First-principles data

compound	symmetry	case	theory	remark	result
bare W(110)	-	Ti atom (in ClTi; bonded to Cl, and to 4 W of the surface) of the adsorbed product of the step TiCl2* → TiCl* + Cl* (earlier: TiCl4 dissociates at its bond to Cl, then the fragment gives Cl to the face), coverage 0.88 per nm²	r²SCAN ΔSCF on r²SCAN+rVV10 geometries	its lab check passed, but had no case like this; its calibration, in a metal, may not carry over; the product may have lower forms; less sure for a transition metal in a compound	Ti 2p3/2 BE (vs. E_F, one-point calibration to experiment) 453.88 eV
α-cristobalite SiO₂(101) slab with 4.9 single Si–OH groups per square nanometer of surface	-	reaction O-Ga(NMe2)2* + H2O → O-Ga(NMe2)(OH)* + HNMe2 (co-reactant's ligand exchange; following O-H* + Ga(NMe2)3 → O-Ga(NMe2)2* + HNMe2; the grafted Ga is bonded to one O and one OH of the surface), cell area 1.63 nm²	RPBE//r²SCAN+rVV10	r2SCAN+rVV10 missed its lab check on barriers; a barrierless path may exist	forward barrier from the adsorbed state 0.16 eV; saddle-point energy relative to the reactant asymptote -0.26 eV; activation barrier for the reverse reaction, starting from the adsorbed products 0.86 eV; overall E_a (max. rise from any state to a later state, incl. desorption) 0.62 eV
wurtzite ZnO	-	complex of Cu substituting for Zn and Ga substituting for Zn, charge +1, spin 1/2, about C1 symmetry, nucleus: Cu with 4 O at 1.91 to 2.20 Å, part of the defect and with the most spin	PBEsol on HSE06 geometries	not checked against measurements	⁶³Cu NQCC (eQV_zz/h) 80.1 MHz
gas-phase dissociation Pt(vtms)(CO)2⁺ → Pt(vtms)(CO)⁺ + CO	-	vtms: vinyltrimethylsilane	ωB97M-V//ωB97X-D3(BJ)	not checked against measurements; far from the other functionals	reaction energy for dissociation at 0 K 1.11 eV
V adatom on free-standing 1L 1H-WS₂ with one top-face S atom exchanged for O	-	-	HSE06+rVV10 on r²SCAN+rVV10 geometries	the same calculation in r2SCAN+rVV10 missed its lab check	−ΔE_ads at the most stable site, relative to the free atom 2.05 eV; transition-state energy relative to the isolated atom, for passage through the sheet 1.91 eV; ΔE_min (ref. adatom on pristine sheet) -0.53 eV; transition-state energy for passing through the sheet, relative to an adatom on the pristine sheet 3.43 eV
perovskite SrHfO3 with 1 Ge for Hf in 8 formula units	-	stress-free, space group R-3, pseudocubic axes a ≤ b ≤ c, single domain at 0 K and fixed strain	r²SCAN+rVV10 with PBEsol's Born charges and ε∞	this method missed its lab check; functionals give different space groups	Tr(ε_static)/3 31.1; ε_s along a 31.1; b-axis static dielectric constant 31.1; c-axis static dielectric constant 31.1
Si–N bond cleavage by H₃PO₄ together with H₃O⁺ in the silicon nitride cluster model SiF₃-NHSiH₃ in aqueous solution	-	associative route in 1 M pre-associated etchant with 3 extra explicit solvent waters	ωB97M-V/SMD//B3LYP-D4	this method missed its lab check	electronic energy of the pre-reaction complex with respect to the separated reactants -40.1 kJ/mol; relative electronic energy of TS1 (Si–O bond forming, separated reactants = 0) -40.6 kJ/mol; electronic energy of the second saddle point (H transfer) relative to the separated-reactant asymptote -36.6 kJ/mol
HfO₂	Pca2₁	complex of N substituting for O and Ta substituting for Hf, charge +1, spin 1/2, on the O site with 3 Hf at a mean 2.10 Å, about C1 symmetry, nucleus: Ta with 1 N at 2.00 Å and 6 O at 2.02 to 2.15 Å, part of the defect, 2.0 Å from the atom with the most spin	DD-PBE0 on HSE06 geometries	the electron may be partly the host's own	Voronoi atomic spin population ρ -0.010 electrons